First-principles data

## NbTaHf2C4 (space group P2/m), neutral vacancy on the tantalum sublattice (VTa), simulation box of 32 atoms
DFT-PBEsol results
average outward relaxation of the first-neighbor shell around the defect: 0.075 Å
largest atomic shift in the host crystal: 0.089 Å

## rhombohedral GaLaO3, neutral vacancy on the gallium sublattice (VGa), simulation box of 30 atoms
DFT-PBEsol results
average outward relaxation of the first-neighbor shell around the defect: 0.048 Å
largest atomic shift in the host crystal: 0.231 Å

## Pd6GeSi2 (space group P3), neutral Si vacancy (site 1 of 2), 27-atom cell
DFT-PBE results
average outward relaxation of the first-neighbor shell around the defect: 0.063 Å
largest atomic shift in the host crystal: 0.271 Å

## spinel CdCr2Se4 (space group Fd-3m), neutral Cd-on-Cr antisite, 28-atom cell
DFT (r2SCAN) results
average outward relaxation of the first-neighbor shell around the defect: 0.184 Å
largest atomic shift in the host crystal: 0.231 Å

## TiTaNbC3 (space group P3m1), neutral Ti-on-Nb antisite, 24-atom cell
DFT-PBEsol results
average outward relaxation of the first-neighbor shell around the defect: -0.021 Å
largest atomic shift in the host crystal: 0.023 Å

## cubic CaF2, neutral vacancy on the fluorine sublattice (VF), simulation box of 24 atoms
DFT (LDA) results
average outward relaxation of the first-neighbor shell around the defect: 0.017 Å
largest atomic shift in the host crystal: 0.017 Å

## In4AlAs2Sb3 (space group Cm), neutral Sb-on-As antisite (next to 3 Al and 1 In), 30-atom cell
DFT-PBEsol results
average outward relaxation of the first-neighbor shell around the defect: 0.140 Å
largest atomic shift in the host crystal: 0.150 Å

## ZnHgSSe (space group R3m), neutral vacancy on the sulfur sublattice (VS), simulation box of 28 atoms
DFT-PBEsol results
average outward relaxation of the first-neighbor shell around the defect: -0.037 Å
largest atomic shift in the host crystal: 1.821 Å

## MgGe2Br6 (space group P-3m1), neutral vacancy on the bromine sublattice (VBr) (site 2 of 3), simulation box of 36 atoms
rVV10 results
average outward relaxation of the first-neighbor shell around the defect: -0.178 Å
largest atomic shift in the host crystal: 0.260 Å

## TiCu4P2As2 (space group P4/mmm), neutral vacancy on the titanium sublattice (VTi), simulation box of 36 atoms
DFT-PBEsol results
average outward relaxation of the first-neighbor shell around the defect: -0.071 Å
largest atomic shift in the host crystal: 1.054 Å

## TaScO4 (space group Cmmm), neutral vacancy on the scandium sublattice (VSc), -3% biaxial strain in the (100) plane ({110} in the parent tetragonal cell), 24-atom supercell
DFT-PBEsol results
average outward relaxation of the first-neighbor shell around the defect: 0.080 Å
largest atomic shift in the host crystal: 0.821 Å

## SnGe4Se2Te3 (space group Cm), neutral antisite germanium on the selenium sublattice (GeSe) (site 2 of 2), simulation box of 30 atoms
DFT (r2SCAN) results
average outward relaxation of the first-neighbor shell around the defect: -0.153 Å
largest atomic shift in the host crystal: 0.238 Å